Calculated properties

According to PBEsol, InSbO3 (R3m) (remark: without LO-TO splitting) has a highest zone-center phonon of 664 cm-1.
At the EV93 level, a (10-10) slab of In3Se (R-3m) (6.8 Å film) shows a density of states within about 0.2 eV of the Fermi level of 0.347 states/eV per atom.
At the r2SCAN level, Cd substituting for Pd (next to 2 Ga, 2 Ge and 7 Pd) in Pd8GaGe2 (Immm) (12.5% Cd) shows a density of states within about 0.4 eV of the Fermi level of 0.283 states/eV per atom.
According to HISS, the (100) surface of InMnF3 (C2/m) (10.8 Å film) (remark: not the ground state) has an electron affinity of 2.66 eV.